Computed values

amorphous Ta<sub>2</sub>O<sub>5</sub> with 4.7 OH/nm², reaction O-H* + MoCl5 → O-MoCl4* + HCl at a full inhibitor layer of acetylacetone (enol) (bound by Hacac + OH* → C5H7O2* + H2O; 3.1 per nm²), 1.27 nm² surface unit cell; rev-vdW-DF2//r2SCAN+rVV10 (remark: not checked against measurements; one patch of a glass that a learned potential made; the slab has a lower form); transition-state energy relative to the separated reactants 0.32 eV; E<sub>TS</sub> − E<sub>IS</sub>, with the adsorbed state as initial state (IS) 1.18 eV; E<sub>TS</sub>(inhibited) − E<sub>TS</sub>(uninhibited), each at its best site 2.26 eV; ΔE<sub>rxn</sub> (separated reactants → adsorbed products) -1.06 eV; reaction energy including product desorption, relative to the separated reactants -0.57 eV
amorphous SiO<sub>2</sub> with 4.1 OH/nm², reaction O-H* + HfCl4 → O-HfCl3* + HCl at a full inhibitor layer of butyl(dimethylamino)dimethylsilane (bound by SiMe2(nBu)(NMe2) + H* → SiC6H15* + C2H7N; 2.1 per nm²), 1.45 nm² surface unit cell; ωB97M-V//r2SCAN+rVV10 (remark: not checked against measurements; an unconfirmed saddle; one patch of a glass that a learned potential made; the slab has a lower form); transition-state energy relative to the separated reactants -0.01 eV; E<sub>TS</sub> − E<sub>IS</sub>, with the adsorbed state as initial state (IS) 0.95 eV; E<sub>TS</sub>(inhibited) − E<sub>TS</sub>(uninhibited), each at its best site 0.70 eV
bare Cu(111), reaction C4H4N* + H2O → pyrrole + OH* at a full inhibitor layer of pyrrole (bound by pyrrole → C4H4N* + ½ H2; 4.0 per nm²), 1.48 nm² cell; r2SCAN+rVV10 (remark: this method missed its lab check on layers' densities and losses); transition-state energy relative to the separated reactants -0.22 eV; ΔE<sub>rxn</sub> (separated reactants → adsorbed products) -0.46 eV; E(separated products) − E(separated reactants), with the surface annealed 0.47 eV
amorphous Al2O3 with 7.2 OH per nm², reaction [C2H2N3]* + Mo(CO)6 → [C2H2N3]Mo(CO)5* + CO at a full inhibitor layer of 1,2,4-triazole (bound by triazole + OH* → C2H2N3* + H2O; 2.7 per nm²), 1.11 nm² cell; optB88-vdW//r2SCAN+rVV10 (remark: not checked against measurements; an unconfirmed saddle; one patch of a glass that a learned potential made; the slab has a lower form); transition-state energy relative to the separated reactants 0.77 eV; E<sub>TS</sub> − E<sub>IS</sub>, with the adsorbed state as initial state (IS) 1.72 eV
bare Ru(0001) slab, reaction HfCp(NMe2)3 → C11H22HfN3* + H* (by C-H scission; HfCp(NMe2)3 = (cyclopentadienyl)tris(dimethylamido)hafnium) at a full inhibitor layer of 1-hexyne (bound by BuCCH → C6H9* + ½ H2; 6.3 per nm²), 1.57 nm² surface unit cell; rev-vdW-DF2//r2SCAN+rVV10 (remark: not checked against measurements; from a constrained structure, not a true saddle); transition-state energy relative to the separated reactants 8.44 eV; E<sub>TS</sub> − E<sub>IS</sub>, with the adsorbed state as initial state (IS) 8.97 eV; E<sub>TS</sub>(inhibited) − E<sub>TS</sub>(uninhibited), each at its best site 10.77 eV
amorphous Si3N4 with 4.3 NH2 and 4.3 NH per nm², reaction N-H* + Ru(EtCp)2 → N-Ru(EtCp)* + EtCpH (Ru(EtCp)2 = bis(ethylcyclopentadienyl)ruthenium) at a full inhibitor layer of pivalic acid (bound by tBuCOOH + NH2* → C5H9O2* + NH3; 3.4 per nm²), 1.16 nm² cell; ωB97M-V//r2SCAN+rVV10 (remark: not checked against measurements; a structure isn't fully relaxed; from a constrained structure, not a true saddle; its edge-sharing tetrahedra may be unusually reactive; one patch of a glass that a learned potential made; the slab has a lower form); transition-state energy relative to the separated reactants 9.31 eV; E<sub>TS</sub> − E<sub>IS</sub>, with the adsorbed state as initial state (IS) 10.04 eV; E<sub>TS</sub>(inhibited) − E<sub>TS</sub>(uninhibited), each at its best site 7.32 eV
amorphous HfSiO4, reaction Hf-O + NH3 → Hf-NH2 + H-O of one molecule with one Hf-O bond, at one 2.07 Å bond picked as typical, with the attacked Hf bonded to 6 O, and the leaving O to 1 Si and 2 Hf at angles of 100° and 141° to the bond; r2SCAN on r2SCAN+rVV10 geometries (remark: barely checked against measurements; a learned potential made the glass; probably about 0.2 eV too low, to judge by coupled cluster on molecules; the search is unsure in glasses with a metal; the attacked bond doesn't fully break); energy of the transition state with respect to the separated reactants (free molecule and glass) 1.66 eV; reaction barrier measured from the molecule's most stable state beside the bond 1.76 eV
amorphous HfO2 with 6.7 OH per nm², reaction [C5H7O2]* + Hf(NMe2)4 → NMe2* + [C5H7O2]Hf(NMe2)3* (Hf(NMe2)4 = tetrakis(dimethylamido)hafnium) at a full inhibitor layer of acetylacetone (enol) (bound by Hacac + OH* → C5H7O2* + H2O; 3.3 per nm²), less one molecule per cell,, 1.19 nm² cell; ωB97M-V//r2SCAN+rVV10 (remark: not checked against measurements; from a constrained structure, not a true saddle; one patch of a glass that a learned potential made; the constraint may raise the top); transition-state energy relative to the separated reactants 0.98 eV; E<sub>TS</sub> − E<sub>IS</sub>, with the adsorbed state as initial state (IS) 1.84 eV
a-SiCN:H with 39 at.% H (modeled as Si<sub>36</sub>N<sub>22</sub>C<sub>28</sub>H<sub>54</sub>), reaction Si-H + HF → Si-F + H2 of one molecule with one Si-H bond, r(Si–H) = 1.5 Å, one bond selected for low E<sub>TS</sub>, attacked Si CN = 1 (H) + 2 (N) + 1 (C), leaving H CN = 1 (Si); r2SCAN on r2SCAN+rVV10 geometries (remark: barely checked against measurements; the glass is a bond-switching model; probably about 0.2 eV too low, to judge by coupled cluster on molecules; the highest of 2 saddles); energy of the transition state with respect to the separated reactants (free molecule and glass) 0.78 eV; reaction barrier measured from the molecule's most stable state beside the bond 1.04 eV
Si<sub>32</sub>C<sub>16</sub>O<sub>48</sub>H<sub>32</sub> supercell representing OSG (SiCOH) with one CH<sub>2</sub> bridge per three oxygen bridges, reaction Si-O + H2O → Si-OH + H-O of one molecule with one Si-O bond, lowest value found among bonds of this type; PBE0-D3(BJ) on r2SCAN+rVV10 geometries (remark: barely checked against measurements; the glass is a bond-switching model; probably about 0.2 eV too low, to judge by coupled cluster on molecules); energy of the transition state with respect to the separated reactants (free molecule and glass) 0.82 eV
hydroxylated monoclinic ZrO<sub>2</sub>(-111) with 4.5 bridging OH nm⁻², reaction O-H* + Ru(tmm)(CO)3 → O-Ru(CO)3(tmm·H)* (Ru(tmm)(CO)3 = tricarbonyl(trimethylenemethane)ruthenium) at a full inhibitor layer of butylphosphonic acid (bound by BuPO3H2 + OH* → PC4H10O3* + H2O; 4.5 per nm²), less one molecule per cell,, 1.33 nm² surface unit cell; ωB97M-V//r2SCAN+rVV10 (remark: not checked against measurements; a higher saddle may lie on the way; from a constrained structure, not a true saddle; the reference layer relaxed to a lower form; the true top may be higher); transition-state energy relative to the separated reactants 2.72 eV; E<sub>TS</sub> − E<sub>IS</sub>, with the adsorbed state as initial state (IS) 3.38 eV; E<sub>TS</sub>(inhibited) − E<sub>TS</sub>(uninhibited), each at its best site 2.27 eV
bare W(110), reaction MoCl5 → MoCl4* + Cl* at a full inhibitor layer of butyltrihydroxysilane (bound by Si(nBu)(OH)3 → SiC4H11O3* + ½ H2; 5.4 per nm²), 1.48 nm² cell; rev-vdW-DF2//r2SCAN+rVV10 (remark: not checked against measurements; from a constrained structure, not a true saddle; the inhibitors move aside, over an unknown barrier); transition-state energy relative to the separated reactants 4.17 eV; E<sub>TS</sub>(inhibited) − E<sub>TS</sub>(uninhibited), each at its best site 10.31 eV
amorphous Nb2O5, reaction Nb-O + H2O → Nb-OH + H-O of one molecule with one Nb-O bond, mean over 3 typical bonds; rev-vdW-DF2 on r2SCAN+rVV10 geometries (remark: barely checked against measurements; a learned potential made the glass; probably about 0.2 eV too low, to judge by coupled cluster on molecules; the search is unsure in glasses with a metal; at some sites the attacked bond doesn't fully break); energy of the transition state with respect to the separated reactants (free molecule and glass) 0.61 eV
clean (100) surface of TiN, reaction [CHO2]* + Ru(tmm)(CO)3 → [CHO2]Ru(tmm)(CO)2* + CO (Ru(tmm)(CO)3 = tricarbonyl(trimethylenemethane)ruthenium) at a full inhibitor layer of HCOOH (bound by HCOOH → CHO2* + ½ H2; 5.6 per nm²), 1.78 nm² surface unit cell; rev-vdW-DF2//r2SCAN+rVV10 (remark: not checked against measurements; from a constrained structure, not a true saddle); transition-state energy relative to the separated reactants 1.97 eV; E<sub>TS</sub> − E<sub>IS</sub>, with the adsorbed state as initial state (IS) 2.43 eV
amorphous TiO<sub>2</sub> with 4.1 OH/nm², reaction O-H* + Ru(EtCp)2 → O-Ru(EtCp)* + EtCpH (Ru(EtCp)2 = bis(ethylcyclopentadienyl)ruthenium) at a full inhibitor layer of aniline (bound by aniline + OH* → C6H6N* + H2O; 2.7 per nm²), 1.46 nm² surface unit cell; HSE06-D3(BJ)//r2SCAN+rVV10 (remark: not checked against measurements; one patch of a glass that a learned potential made); transition-state energy relative to the separated reactants 1.67 eV; E<sub>TS</sub> − E<sub>IS</sub>, with the adsorbed state as initial state (IS) 2.90 eV; E<sub>TS</sub>(inhibited) − E<sub>TS</sub>(uninhibited), each at its best site 1.33 eV; ΔE<sub>rxn</sub> (separated reactants → adsorbed products) 0.50 eV; reaction energy including product desorption, relative to the separated reactants 1.65 eV
amorphous Zr<sub>2</sub>Al<sub>2</sub>O<sub>7</sub> network, reaction Al-O + NH3 → Al-NH2 + H-O of one molecule with one Al-O bond, one representative site: d(Al–O) = 1.85 Å, attacked Al neighbors 6 O, leaving O neighbors 2 Al + 1 Zr, ∠Al–O–X = 111°, 114° from this bond; r2SCAN on r2SCAN+rVV10 geometries (remark: barely checked against measurements; a learned potential made the glass; other bonds change too; probably about 0.2 eV too low, to judge by coupled cluster on molecules; the search is unsure in glasses with a metal; the attacked bond doesn't fully break); energy of the transition state with respect to the separated reactants (free molecule and glass) 2.87 eV; reaction barrier measured from the molecule's most stable state beside the bond 0.27 eV
bare Ir(111) slab, reaction MoOCl4 → MoOCl3* + Cl*, 1.02 nm² surface unit cell; RPBE//r2SCAN+rVV10 (remark: r2SCAN+rVV10 missed its lab check on barriers; other bonds change too); transition-state energy relative to the separated reactants -0.55 eV
wurtzite CoO(0001) with 5.7 bridging OH per nm² (a model of native cobalt oxide), reaction Ru(EtCp)2 → C14H17Ru* + H* (by C-H scission; Ru(EtCp)2 = bis(ethylcyclopentadienyl)ruthenium) at a full inhibitor layer of butanethiol (bound by BuSH + OH* → C4H9S* + H2O; 5.7 per nm²), less one molecule per cell,, 1.40 nm² surface unit cell; r2SCAN+rVV10 (remark: not checked against measurements; from a constrained structure, not a true saddle); transition-state energy relative to the separated reactants 2.59 eV; E<sub>TS</sub> − E<sub>IS</sub>, with the adsorbed state as initial state (IS) 3.19 eV; E<sub>TS</sub>(inhibited) − E<sub>TS</sub>(uninhibited), each at its best site 2.49 eV
Cu<sub>2</sub>O(100) with bridging OH at an areal density of 5.6/nm², standing in for copper's native oxide, reaction [C6H6N]* + Hf(NMe2)4 → NMe2* + [C6H6N]Hf(NMe2)3 (Hf(NMe2)4 = tetrakis(dimethylamido)hafnium) at a full inhibitor layer of aniline (bound by aniline + OH* → C6H6N* + H2O; 4.2 per nm²), less one molecule per cell,, 1.43 nm² surface unit cell; r2SCAN+rVV10 (remark: not checked against measurements; a higher saddle may lie on the way; an unconfirmed saddle); transition-state energy relative to the separated reactants 1.63 eV; E<sub>TS</sub> − E<sub>IS</sub>, with the adsorbed state as initial state (IS) 2.56 eV